HSE06 gives interstitial C near the interface of SiO2 on 4H-SiC(11-20) (4.7 Å into the amorphous SiO2 from interface 1, bonded to 2 O + 1 Si at charge +2, bonded to 1 O + 2 Si at charge -2) (remark: one site in one model; a metastable level; includes a wider rearrangement of the stack; the defect moves or rebonds away from this site; not converged with the cell's size; this method missed its lab check; includes rebonding) a vertical 0-to-+1 level measured from the valence band maximum of 4H-SiC of -0.09 eV, a reorganisation energy released in charge state +1 after vertical charge transition from 0 of 0.74 eV and a mass-weighted structural difference between the equilibrium geometries in charge states +1 and 0 of 9.0 amu^½ Å.